DFT results

VPd(100) surface (space group P4/nmm, No. 129), film thickness 18.3 Å / DFT-r2SCAN / ⟨dNN⟩ 2.530 angstrom / height difference between the highest and lowest nuclei in the film 16.94 angstrom / closest atom–atom distance 2.378 angstrom
AuCu3(110) surface (space group Pmmm, No. 47), film thickness 6.4 Å / DFT-r2SCAN / ⟨dNN⟩ 2.533 angstrom / height difference between the highest and lowest nuclei in the film 4.466 angstrom / closest atom–atom distance 2.489 angstrom
ErCoSi2(001) surface (space group Cmcm, No. 63), film thickness 3.9 Å / DFT-PBEsol / ⟨dNN⟩ 2.419 angstrom / height difference between the highest and lowest nuclei in the film 1.996 angstrom / closest atom–atom distance 2.249 angstrom
InBP2(11-20) surface (space group P3m1, No. 156), film thickness 3.6 Å / DFT-r2SCAN / ⟨dNN⟩ 2.099 angstrom / height difference between the highest and lowest nuclei in the film 2.982 angstrom / closest atom–atom distance 1.862 angstrom
L10 VPt(101) surface, film thickness 6.6 Å / DFT-r2SCAN / ⟨dNN⟩ 2.618 angstrom / height difference between the highest and lowest nuclei in the film 4.362 angstrom / closest atom–atom distance 2.613 angstrom
Au2Cu2SnBi (space group I4mm), (100) surface, 4.2 Å film / DFT-r2SCAN / ⟨dNN⟩ 2.556 angstrom / height difference between the highest and lowest nuclei in the film 5.483 angstrom / closest atom–atom distance 2.459 angstrom
YFe4Sn6(001) surface (space group I-42m, No. 121), film thickness 4.7 Å / DFT-r2SCAN / ⟨dNN⟩ 2.693 angstrom / height difference between the highest and lowest nuclei in the film 3.771 angstrom / closest atom–atom distance 2.360 angstrom
Nb5Al (space group Cmmm), (010) surface, 13.6 Å film / DFT-r2SCAN / ⟨dNN⟩ 2.781 angstrom / height difference between the highest and lowest nuclei in the film 11.24 angstrom / closest atom–atom distance 2.714 angstrom
SrAuAs(11-20) surface (space group P-6m2, No. 187), film thickness 4.4 Å / DFT-r2SCAN / ⟨dNN⟩ 2.686 angstrom / height difference between the highest and lowest nuclei in the film 2.335 angstrom / closest atom–atom distance 2.488 angstrom
GaAl2N3(010) surface (space group Cc, No. 9), film thickness 14.1 Å / DFT-HSE06 / ⟨dNN⟩ 1.867 angstrom / height difference between the highest and lowest nuclei in the film 12.43 angstrom / closest atom–atom distance 1.779 angstrom
CePtIn(10-10) surface (space group P-62m, No. 189), film thickness 19.5 Å / DFT-PBEsol / ⟨dNN⟩ 2.844 angstrom / height difference between the highest and lowest nuclei in the film 17.95 angstrom / closest atom–atom distance 2.733 angstrom
Pb3ZnSTe3(010) surface (space group Amm2, No. 38), film thickness 11.8 Å / DFT-HSE06 / ⟨dNN⟩ 2.729 angstrom / height difference between the highest and lowest nuclei in the film 10.91 angstrom / closest atom–atom distance 2.620 angstrom